Calculated properties

the reaction Ru(Me-amd)2(CO)2* → Ru(Me-amd)(CO)2* + Me-amd* on Ru(0001), Me-amd: N,N'-dimethylacetamidinate
functional: harmonic transition-state theory on rev-vdW-DF2
remark: this method missed its lab check on barriers; DFT didn't follow the whole path
log10 of the rate constant of the forward reaction in s⁻¹ at 200 °C: 11.7
log10 of the rate constant of the forward reaction in s⁻¹ at 300 °C: 12.0
log10 of the rate constant of the forward reaction in s⁻¹ at 400 °C: 12.2
log₁₀(k_−1/s⁻¹), reverse step, per site with θ = 1 for each reacting adsorbate, T = 300 °C: -3.0
log10 of the fraction of gas-phase collisions with the surface that lead to reaction at 300 °C: 0.0

the reaction N2H4* → 2 NH2* on Mo(110) precovered with 2.3 (Cp) per nm², 1.75 nm² cell
functional: harmonic transition-state theory on optB88-vdW//rev-vdW-DF2
remark: the same calculation in rev-vdW-DF2 missed its lab check on clean surfaces' barriers
log10 of the rate constant of the forward reaction in s⁻¹ at 200 °C: 12.2
log10 of the rate constant of the forward reaction in s⁻¹ at 300 °C: 12.4
log10 of the rate constant of the forward reaction in s⁻¹ at 400 °C: 12.6
log₁₀(k_−1/s⁻¹), reverse step, per site with θ = 1 for each reacting adsorbate, T = 300 °C: -13.4